Computed values

* CdZnSeTe (space group R3m, no. 160): r²SCAN (remark: doubtful: it includes the strain energy of another functional's geometry) formation enthalpy -0.67 eV/atom
* CoNi$_{3}$Si$_{8}$ (space group C2/m, no. 12): MACE-MPA-0 (machine-learned potential) formation enthalpy -0.41 eV/atom
* ordered Cd$_{0.5}$Hg$_{0.5}$S (space group Pmn2$_{1}$, no. 31): GGA-PBEsol formation enthalpy -0.39 eV/atom
* Li2BiSbS4 (space group P4/mmm), 1 + 1 superlattice: GGA-PBE formation enthalpy -0.65 eV/atom
* SrCaCo$_{2}$O$_{4}$ (space group P4/mmm, no. 123), superlattice with 1/1 periodicity: WC (remark: doubtful: it includes the strain energy of another functional's geometry) formation enthalpy -1.91 eV/atom
* Rb2Li2SeS (space group P21/m), 4 + 4 superlattice: GGA-PBEsol formation enthalpy -1.21 eV/atom
* Au$_{2}$CuPdIn$_{3}$Sn (space group Pm, no. 6), superlattice with 2/2 periodicity: GGA-PBE formation enthalpy -0.21 eV/atom
* ScGaAlBP$_{4}$ (space group P1, no. 1), superlattice with 2/2 periodicity: PET-OMAD-S (machine-learned potential) formation enthalpy -0.38 eV/atom
* In$_{3}$GaTeSeS$_{2}$ (space group P3m1, no. 156), superlattice with 2/2 periodicity: LDA (remark: doubtful: it includes the strain energy of another functional's geometry) formation enthalpy -0.50 eV/atom
* InAlPSb (space group P3m1, no. 156): SevenNet-0 (machine-learned potential) formation enthalpy -0.23 eV/atom
* ordered AlAs$_{0.5}$P$_{0.5}$ (space group Pmmn, no. 59), superlattice with 2/2 periodicity: GGA-PBE formation enthalpy -0.27 eV/atom
* V$_{2}$GaP (space group P6$_{3}$/mmc, no. 194): GGA-PBE formation enthalpy -0.41 eV/atom